DFT results

Co3Ni3Ru2 (space group Pmmm, #47) / r2SCAN meta-GGA / near-Fermi-level density of states (DOS, window half-width ≈ 0.2 eV): 0.811 states/eV per atom / spin polarization near EF: -25.79 % / largest local spin magnetic moment μ_spin: 1.928 μB
SiBr3 (space group R-3), on the lattice of SiI3 / DD-r2SCANH / calculated bandgap energy: 7.5 eV